crystal, system, theory, remark, result
C on O's site near the interface of amorphous Al2O3 on amorphous InGa3Zn2O8, 1.0 Å into the amorphous InGa3Zn2O8 from interface 1, TASK, one site in one model; the glass itself may hold the carrier; includes a wider rearrangement of the stack; an unsure charge correction; the same calculation in HSE06 missed its lab check, "Et − Ev (+6/0), a-InGa3Zn2O8 2.07 eV"
interstitial O near the interface of amorphous HfO2 on amorphous InGa3Zn2O8, "1.0 Å into the amorphous InGa3Zn2O8 from interface 2, bonded to 1 Hf + 1 In + 2 O at charge +2, bonded to 2 Hf + 1 In at charge -2", r²SCAN, one site in one model; the glass itself may hold the carrier; the same calculation in HSE06 missed its lab check, "Et − Ev (+1/0), a-InGa3Zn2O8 0.19 eV"